PBE+SOC predicts that a 2D form of tin monoxide has a conduction band minimum below the vacuum level of 2.42 eV.
DFT-LDA gives CdKCsSe<sub>2</sub> (space group P-4m2) a bulk modulus B of 30 GPa.
EAM (force field) gives WMo3 (space group Cmmm) (-3% uniaxial strain along [010]) a min. optical phonon freq. at Γ (imag. as negative) of 94.02 cm-1.
DFT-LDA gives a 2D form of ReMoS<sub>4</sub> (under an in-plane biaxial strain of +0.8%) a WF of 4.70 eV.
GGA-PBE gives ordered Sn<sub>0.5</sub>Ge<sub>0.5</sub>N (space group I-42d) (at a pressure of 3 GPa) a change in cell volume of -3.060 %.
TASK predicts that LaSi<sub>2</sub>NbO<sub>8</sub> (space group I-4m2) (remark: doubtful) has a m<sub>h</sub>* (harmonic average over directions) of 1.188 m_0.
Stillinger-Weber (force field) gives CdHgS2 (space group P3m1) (+0.75% biaxial strain in the (0001) plane) a min. optical phonon freq. at Γ (imag. as negative) of 74.28 cm-1.
HSE06+D3(BJ) predicts that zirconium silicate (space group F-43m) has a theoretical lowest direct bandgap of 6.393 eV.